DFT results

Crystal & System & Method & Electron affinity χ [eV] \\
\hline
SnSe$_{2}$ & free-standing 2D crystal, biaxially strained in plane by +1% & PBE & 5.3 \\